At the rev-vdW-DF2 level, TeSe2 [R-3m] (+2% biaxial strain in the (0001) plane) shows a theoretical band gap of 0.00 eV.